- ZnMn2WN4 (Pmn21): HSE energy of formation -0.5 eV per atom
- gold monosulfide (I4₁/a, No. 88): r2SCAN+rVV10 energy of formation 0.0 eV per atom
- GeB₂Te (I4̄2d, No. 122): r²SCAN energy of formation 0.3 eV per atom
- BaTe₂O₆ (Cmcm, No. 63): r2SCAN+rVV10 energy of formation -1.8 eV per atom
- CsIr₅S₈ (C2/m, No. 12): r²SCAN energy of formation -0.6 eV per atom
- Mg₃B₆C (P6/m, No. 175): r²SCAN energy of formation -0.1 eV per atom
- Si₃As₂Se₈ (Pccm, No. 49): rev-vdW-DF2 energy of formation -0.2 eV per atom
- 3R-niobium disulfide: rev-vdW-DF2 energy of formation -1.1 eV per atom [expt.: NbS2 (phase not stated): formation enthalpy = -356 kJ/mol (298.15 K)]
- ScIr2O6 (P-31m): r²SCAN energy of formation -1.6 eV per atom
- MgGeTe₂ (R3̄m, No. 166): r2SCAN+rVV10 energy of formation -0.5 eV per atom
- BaAgCuSiTe₄ (Cc, No. 9): r²SCAN energy of formation -0.6 eV per atom
- ordered Mg₀.₆Hg₀.₁Zn₀.₃ (P6₃mc, No. 186): r²SCAN energy of formation -0.1 eV per atom
- Ag2BeGeSe4 (I-4): r²SCAN energy of formation -0.4 eV per atom
- RbBaTiNbO₆ (P4mm, No. 99): r2SCAN+rVV10 energy of formation -3.1 eV per atom
- CsYMnSe₃ (Cmcm, No. 63): r2SCAN+rVV10 energy of formation -1.7 eV per atom
- Sc2SnN (P63/mmc): r²SCAN energy of formation -1.4 eV per atom